Simulation summary

| Compound | Symmetry | Case | Method | Remark | Specific surface energy [J m⁻²] |
|---|---|---|---|---|---|
| TiReC2 | P6_3/mmc | (10-10) face | r²SCAN | - | 2.11 |
| Sr3Ca2Ge2N6 | C2/m | (001) face | r²SCAN | - | 1.18 |
| Pt3Se4 | R-3m | (0001) face | r2SCAN+D4 | - | 0.27 |
| RbBiMo2O8 (rubidium bismuth molybdate) | P2_1/c | (010) face, alternate slab termination | r²SCAN | - | 0.32 |
| BaHfSe3 | P6_3/mmc | (11-26) face | r2SCAN+U | perhaps lowered by a distortion | 0.49 |
| CsTlBr3 | Fm-3m | (110) surface | r2SCAN+rVV10 | - | 0.20 |
| Sb2SiO5 | Cmc2_1 | (110) face | r2SCAN+rVV10 | - | 0.66 |
| Ag2GaAlTe4 | I-42m | (103) face | r²SCAN | - | 0.34 |